Compound; Space group; Method; Remark; Computed band gap [eV]; lab value
Ba2CrMn2P2O2; I-4m2; DFT-HSE06; -; 0.00; -
FeTa3N6; P1; DFT-r2SCAN; -; 0.00; -
BaV2O2F8; P-1; GW (G₀W₀@r2SCAN); -; 7.68; -
tetragonal BaTiO3; P4mm; DFT-r2SCAN; -; 2.23; band gap 3.3 eV (tetragonal)
BeSi2Sb2; Cmc21; r2SCAN+rVV10; -; 0.13; -
Sc2CrMoN5; P21/m; DFT-r2SCAN; -; 0.00; -
CsNdCdTe3; Cmcm; r2SCAN+rVV10; 4f levels left out; 1.76; -
Na2Ba3Pd4O8; Pm; DFT-HSE06; -; 3.13; -